crystal & case & theory & d_min(O-Ru) [Å] & O solute Bader net charge [e] & V_Vor of solute O [Å^3] \\
\hline
interstitial-site O at the 70° asymmetric boundary joining (10 -6 -4 1) and (8 -6 -2 -9) grain surfaces in Ru (hcp) & site ranked 130 of 137 from the most stable by a learned potential, 0.99 solute atoms per nm² & r2SCAN & 1.91 & -0.97 & 9.7 \\